gaseous AsOBr, name: bromooxoarsenic
functional: PBE0-D3(BJ)//ωB97X-D3(BJ)
remark: not checked against measurements
first vertical ionization energy: 10.52 eV
adiabatic ionisation energy: 10.32 eV
vertical electron affinity EA_v: 1.60 eV
adiabatic EA: 1.88 eV
anion VDE: 2.09 eV

Cu–CH3C(O)CHC(CH2)O bond cleavage in adsorbed Cu(CH3C(O)CHC(CH2)O) on Cu(111), with both fragments staying adsorbed
functional: rev-vdW-DF2
remark: this method puts whole depositions too far uphill
reaction energy E_rxn, non-interacting separate adsorbates: 0.41 eV